Computed values

LiTl(CO3)2 (R-3, no. 148) | r²SCAN | hole effective mass in the ab plane 2.4 m0 | effective hole mass along the crystallographic c axis 35 m0
SrIn6 (P4/nbm) | r²SCAN | Fermi-level density of states 0.35 per eV per atom
Ta4Mo3Fe (Pmmm, no. 47) | r²SCAN | V/N 16 Å³ per atom
Na2(OH)I (P2_1/m, no. 11) | r²SCAN | m*_DOS (electrons) 0.34 m0 | effective conduction band density of states (300 K) 5.1e+18 cm^-3 | CB1–CB2 separation 1.69 eV | hole effective mass 0.73 m0 | valence band DOS mass 2.3 m0 | NV (300 K) 8.9e+19 cm^-3
Dy4NiGa12 (Im-3m, no. 229) | r²SCAN (remark: metallic, and in good metals electrons carry most of the heat) | electronic thermal conductivity κe at 300 K estimated using the Wiedemann-Franz law 28 W/(m·K) | Pugh's ratio B/G 1.45 | compressional wave velocity 4.47 km s⁻¹ | transverse speed of sound 2.68 km s⁻¹ | average acoustic velocity 2.96 km s⁻¹ | Debye temp. 336 K | lower limit of lattice thermal conductivity 0.79 W/(m·K)
Tl2ScInI6 (R3, no. 146) | r2SCAN+rVV10 | ΔHf -0.9 eV/atom
C3H5N5O (P21/c) | r²SCAN | r2SCAN band gap without spin-orbit coupling 3.96 eV
Mg2Pd9Sn (I4mm) | r²SCAN | principal EFG component Vzz at the Sn site -1.72 ×10²¹ V/m² | quadrupole asymmetry parameter for tin 0.00
SrLaMnO4 (I4mm, no. 107) | r2SCAN+U | ε1 at 633 nm 2.9 | imaginary part of the dielectric constant at a wavelength of 633 nm 4.0
La2RhZn2 (C2/m) | r²SCAN | Zn 3d orbital occupancy per atom 9.9 | mean energy of the filled zinc 3d states measured from the Fermi level -7.31 eV
Ti12CuIn3 (P4/mmm, no. 123) | r²SCAN | local magnetic moment on Cu -0.10 μB
Hf2V3Rh (R-3m) | r²SCAN | absorption cross section per particle volume (C_abs/V) for a small sphere immersed in water, 400 to 700 nm 13 μm²/μm³ | absorption cross section per particle volume (C_abs/V) for a small sphere immersed in water, 700 to 1350 nm 2.9 μm²/μm³
Hf6GaSn (Pm-3, no. 200) | r²SCAN | ΔHf -0.2 eV/atom
beta-PbO | r2SCAN+rVV10 | principal EFG component Vzz at the Pb site -40.6 ×10²¹ V/m² | quadrupole asymmetry parameter for lead 0.29 | principal EFG component Vzz at the O site 3.59 ×10²¹ V/m² | quadrupole asymmetry parameter for oxygen 0.20 | O NQCC (absolute value) 2.22 MHz | highest nuclear quadrupole resonance frequency of oxygen 0.662 MHz
Tl2PbAuBr6 (P-1, no. 2) | r2SCAN+rVV10 | effective mass of electrons in the [1−10] direction 0.52 m0 | electron effective mass me* at 5° to [110] 2.2 m0
Al(OH)2Cl·2H2O (C2/c, no. 15) | r2SCAN+rVV10 | ΔHf -1.5 eV/atom